First-principles data

formula	space group	case	theory	result
Zn4SeS3	P-43m	Si on S's site, an ordered alloy	DD-RSH-CAM	distance from the Si atom to its nearest neighbour, S (charge +4) 2.26 Å; displacement of the Si atom from the lattice site (charge +4) 2.01 Å; distance from the Si atom to its nearest neighbour, S (charge +2) 2.24 Å; displacement of the Si atom from the lattice site (charge +2) 1.34 Å; distance from the Si atom to its nearest neighbour, Zn (charge +1) 2.49 Å; displacement of the Si atom from the lattice site (charge +1) 0.13 Å
orthorhombic Sb2S3	-	Si_Sb center, Wyckoff 4c, CN = 5 (S), d_avg = 2.70 Å	r2SCAN+rVV10	distance from the Si atom to its nearest neighbour, S (charge +1) 2.11 Å; displacement of the Si atom from the lattice site (charge +1) 1.04 Å; distance from the Si atom to its nearest neighbour, S (charge -1) 2.28 Å; displacement of the Si atom from the lattice site (charge -1) 0.18 Å